Simulation summary

At the r2SCAN+U+rVV10 level, the Cs5FeO4(100) surface (space group P21/c) (Cs termination above O and Cs, from the bulk band edges) (remark: The ionisation energy lies outside the usual range, so it may be wrong) shows an electron affinity of -0.75 eV.
At the r2SCAN+rVV10 level, the CaO3Sn2(010) surface (space group Pnma) (Sn termination above O, from the bulk band edges) shows an electron affinity of 3.29 eV.